First-principles data

We ran RPBE against the same mixture relaxed again on MnFe₂Ge₃ in Cmmm (compare: mixture) and found that its RPBE energy relative to the mixture of competing phases is -34 meV atom⁻¹.
We ran RPBE against the same mixture relaxed again on Ca₃YZn₄ in P4/mmm (compare: mixture) and found that its RPBE energy relative to the mixture of competing phases is 13 meV atom⁻¹.
When SrCoGe₃ in I4mm (compare: mixture) is calculated with RPBE against the same mixture relaxed again, the RPBE energy relative to the mixture of competing phases is -11 meV atom⁻¹.
When AlB2-type tantalum diboride (compare: mixture) is calculated with RPBE against the same mixture relaxed again, the RPBE energy relative to the mixture of competing phases is 57 meV atom⁻¹.